Computed values

With ωB97M-V/SMD//B3LYP-D4, we obtain for the aqueous cleavage of the Si-O bond of Si(NH2)2(OH)-OSiH3 (a cluster model of silicon oxynitride) by HO2⁻ (keeping its O-O bond) (3 further explicit waters, etchant at 1 mol/L, associative path) (remark: this method missed its lab check) a Gibbs free energy of association of the separated reactants into the reactant complex at 25 °C of 2.6 kJ mol⁻¹, a ΔG at 25 °C from the separated reactants to the first transition state (Si–O bond formation with hydrogen transfer) of 44.5 kJ mol⁻¹, a relative Gibbs energy of intermediate 1 (adduct, 25 °C, separated reactants = 0) of 11.7 kJ mol⁻¹, a ΔG‡(TS2, H transfer) measured from the separated reactants at 25 °C of 22.9 kJ mol⁻¹, a free energy of intermediate 2 (an adduct) with respect to the isolated reactants at 25 °C of -6.0 kJ mol⁻¹ and a free-energy change at 25 °C on going from the isolated reactants to the third transition state (formation of the Si-O bond) of 38.0 kJ mol⁻¹.
Calculations on the oxidation of the Ge–Si bond in Ge(SiH3)2(OH)-SiH3 (a cluster model of SiGe) by aqueous H2O2 in the presence of HF (stepwise oxidation mechanism, with 3 additional explicit waters, etchant as a preformed complex at 1 M) with LC-ωPBE-D3(BJ)/SMD//B3LYP-D4 (remark: this method missed its lab check) yield a Gibbs free energy of association of the separated reactants into the reactant complex at 25 °C of 13.9 kJ mol⁻¹, a free energy of the Si–F bond-forming transition state TS1 relative to the isolated reactants at 25 °C of 63.1 kJ mol⁻¹, a ΔG(IM1) vs. separated reactants (bond intact, 25 °C) of 48.3 kJ mol⁻¹, a Gibbs free energy of TS2 (Ge–Si bond cleavage) relative to the separated reactants at 25 °C of 79.4 kJ mol⁻¹, a ΔG(INT2) vs. separated reactants (bond broken, site left vacant, 25 °C) of 49.3 kJ mol⁻¹ and a Gibbs energy of the third transition state relative to the separated reactants (Ge-O forms, O-O breaks and 3 H transfers, 25 °C) of 118.1 kJ/mol.
Calculations on the wet-etch step in which aqueous F⁻ breaks the Ge-O bond of the GeO2 cluster model Ge(OH)3-OGe(OH)3 (1 further explicit water, etchant at 1 mol/L, associative path) with LC-ωPBE-D3(BJ)/SMD//B3LYP-D4 (remark: this method missed its lab check; with so few waters the separated reactants lie too high, so the etchant seems too reactive) yield a Gibbs free energy of association of the separated reactants into the reactant complex at 25 °C of -29.0 kJ mol⁻¹, a free energy of the Ge–F bond-forming transition state TS1 relative to the isolated reactants at 25 °C of -16.7 kJ mol⁻¹, a ΔG(INT) vs. separated reactants (adduct, 25 °C) of -35.5 kJ mol⁻¹, a Gibbs free energy of TS2 (Ge–O bond cleavage) relative to the separated reactants at 25 °C of 25.0 kJ mol⁻¹ and a product-complex free energy at 25 °C, referenced to the free reactants of -27.9 kJ mol⁻¹.
With LC-ωPBE-D3(BJ)/SMD//B3LYP-D4, we obtain for the aqueous AlCl2(H2O)-OAl(OH)2(H2O) + HF2⁻ reaction (Al–O cleavage, Al2O3 cluster model) (3 added explicit waters, c(etchant) = 1 mol/L, via initial addition of the new group to the metal) (remark: this method missed its lab check; includes the metal's uptake of water; the metal may hold too few waters; forms with a further bridge, which can be much lower, were left out) a Gibbs free energy of association of the separated reactants into the reactant complex at 25 °C of -28.5 kJ mol⁻¹, a ΔG at 25 °C from the separated reactants to the first transition state (Al–F bond formation with hydrogen transfer) of -3.3 kJ mol⁻¹, a Gibbs free energy of the first intermediate (bond intact, new non-water ligand on the metal) relative to the separated reactants at 25 °C of -53.9 kJ mol⁻¹, a free energy of the second transition state (Al–F bond formation and hydrogen transfer) with respect to the isolated reactants at 25 °C of -23.5 kJ mol⁻¹, a ΔG(IM2) relative to isolated reactants (bond unbroken, new metal-bound group other than H₂O, T = 25 °C) of -68.3 kJ mol⁻¹ and a ΔG(separated reactants → Al-O cleavage TS3) at 25 °C of -35.5 kJ mol⁻¹.